We ran r2SCAN on Sr2CoB2O6 (C2/m) (+3% biaxial strain in the (001) plane) and found that its largest spin moment on one atom is 2.700 μB. When intermetallic MnFe2Al (I4/mmm) is calculated with AM05+SOC, the largest spin moment on one atom is 2.204 μB and the largest orbital moment on one atom, in size is 0.008 μB.